DFT results

[DD-PBE0 on HSE06 geometries] ordered Hf0.5Zr0.5O2 (Pc), tantalum–yttrium complex (Ta_{Hf}–Y_{Zr}), polar orthorhombic phase, Hf and Zr in alternate (001) planes, charge -1, spin 1/2, about C1 symmetry, nucleus: Ta with 7 O at 1.95 to 2.29 Å, part of the defect and with the most spin (remark: transition-metal guests' couplings missed their lab check; much of the isotropic part may be the PAW potential's error; the PAW potential made test molecules' isotropic parts too large; the orbital term is left out, and may be large; the isotropic part lacks core polarization): ¹⁸¹Ta isotropic hyperfine constant a = -520 MHz